Simulation summary

Formula; Symmetry; System; Method; Result
PdNiSi2; #11; As as a dilute alloying solute; r²SCAN; "heat of solution of As 0.49 eV; heat of solution of As at saturation 0.65 eV; change of volume by one atom of As 4.1 Å³"
CoGe2; #64; As as a dilute alloying solute; r²SCAN; "heat of solution of As -0.15 eV; heat of solution of As at saturation 0.16 eV; change of volume by one atom of As 0.6 Å³"
hexagonal YSi2; -; As as a dilute alloying solute; r²SCAN; "heat of solution of As 0.01 eV; heat of solution of As at saturation 1.71 eV; change of volume by one atom of As 9.5 Å³"
Zr5BN4; I4/m; dilute As solute; r²SCAN; "heat of solution of As 0.55 eV; heat of solution of As at saturation 3.22 eV; change of volume by one atom of As 15.9 Å³"
PdNi7Si8; #2; As as a dilute alloying solute; r²SCAN; "heat of solution of As 0.59 eV; heat of solution of As at saturation 0.73 eV; change of volume by one atom of As 3.5 Å³; excess of the heat at saturation over that from the element 0.14 eV"
Zr5HfN5; #12; As as a dilute alloying solute; r²SCAN; "heat of solution of As 0.62 eV; heat of solution of As at saturation 3.52 eV; change of volume by one atom of As 17.6 Å³"
C40 NbSi2; -; As as a dilute alloying solute; DFT-LDA; "heat of solution of As -0.23 eV; heat of solution of As at saturation 0.46 eV; change of volume by one atom of As 1.9 Å³"
Ti8CN2; #12; As as a dilute alloying solute; r²SCAN; "heat of solution of As -0.24 eV; heat of solution of As at saturation 2.72 eV; change of volume by one atom of As 18.0 Å³"
ordered TiGe0.5Si0.5; #11; As as a dilute alloying solute; r²SCAN; "heat of solution of As -0.16 eV; heat of solution of As at saturation 0.64 eV; change of volume by one atom of As 0.1 Å³"
Ti4ZrN; #15; As as a dilute alloying solute; r²SCAN; "heat of solution of As -1.68 eV; heat of solution of As at saturation 1.57 eV; change of volume by one atom of As -9.7 Å³"
epsilon-CoSi; -; As as a dilute alloying solute; r²SCAN; "heat of solution of As 0.64 eV; heat of solution of As at saturation 1.05 eV; change of volume by one atom of As 3.1 Å³"